Computed values

- trigonal B$_2$NTaTi (P3m1, No. 156): DFT-PBEsol density 9.45 g/cm³, E$_{compound}$ − E$_{competing}$ phases 91 meV atom⁻¹, DOS at E$_F$ 0.10 per eV per atom
- monoclinic AuScTe$_3$ (Cm, No. 8): a learned potential, on a structure that the potential relaxed and DFT didn't volume of the MLFF-optimized structure without DFT optimization 27.49 Å³ per atom, energy of formation ΔE$_f$ from a machine-learned interatomic potential at the geometry optimized with that potential rather than DFT -0.566 eV/atom, MLP-predicted formation energy with respect to competing phases for a structure relaxed by the MLP only, without DFT 158 meV atom⁻¹
- cubic Be$_3$Cr (Pm$\bar{3}$m, No. 221): r2SCAN, harmonic lowest zone-center optical phonon frequency from r2SCAN (imaginary modes shown as negative) 489 1/cm, r2SCAN frequency of the highest-lying Γ phonon before the LO-TO correction 610 1/cm, softest cell-doubling zone-boundary phonon in r2SCAN (imaginary frequencies given as negative) 265 1/cm, largest-magnitude imaginary frequency in the r2SCAN phonon spectrum (shown as negative, 0 if none) 0 1/cm, highest frequency in the r²SCAN phonon dispersion 662 1/cm, centre of gravity of the r²SCAN vibrational density of states 474 1/cm
- orthorhombic H$_3$Os$_2$V$_2$ (Pbam, No. 55), (010) face: DFT (r2SCAN) electron work function 4.14 eV